DFT results

r2SCAN run on ordered Ta0.5Nb2.5Ir (space group P-4m2) finished: interband ε2 (3 eV) = 21, interband ε2 (5 eV) = 13
r2SCAN+rVV10 run on CuMoTeO6 (space group P2_12_12) finished: electron mass (along a) = 2.9 m_e, electron mass (along c) = 9.2 m_e, electron mass (along b) = 12 m_e
r2SCAN+rVV10 shifted to the HSE06 gap run on C30H38S12 (space group P-1) finished: refractive index at long wavelengths = 1.93, electronic permittivity = 3.73, refractive index at 589 nm = 2.04, birefringence at long wavelengths = 0.429, birefringence at 589 nm = 0.548, onset of direct absorption at 1 per μm = 2.52 eV
r2SCAN+rVV10 run on TlAg2GaTe4 (space group I-4) finished: energy above hull = 47 meV/atom, cohesive energy = 2.92 eV/atom, density = 6.43 g/cm³, formation energy with spin-orbit coupling = -0.202 eV/atom